Calculated properties

DFT-PBEsol gives oxygen interstitial in an tungsten(110)/amorphous HfO2/tungsten(110) stack (1.2 Å from the electrode's outer plane at interface 1, 8.8×10¹³ per cm²) (remark: one site in one model) a ΔN_Bader of the electrode due to the defect (positive for electrons gained) of -1.03 and a Bader charge on O of -1.21 e.